DFT results

| compound | system | functional | remark | log10 of the rate constant of crossing the barrier in s⁻¹ (from the adsorbed state, 100 °C) | log10 of the rate constant of crossing the barrier in s⁻¹ (from the adsorbed state, 200 °C) | log10 of the rate constant of crossing the barrier in s⁻¹ (from the adsorbed state, 300 °C) | log10 of the rate constant of crossing the barrier in s⁻¹ (from the adsorbed state, 400 °C) |
|---|---|---|---|---|---|---|---|
| α-cristobalite SiO₂(101) surface with a single-silanol density of 4.9 nm⁻² | reaction O-H* + Mo(NtBu)2(NMe2)2 → O-Mo(NtBu)(NHtBu)(NMe2)2* (addition across a double bond), periodic surface cell, 1.63 nm² | transition-state theory on HSE06-D3(BJ)//r²SCAN+rVV10 | not checked against measurements | 8.1 | 9.1 | 9.7 | 10.1 |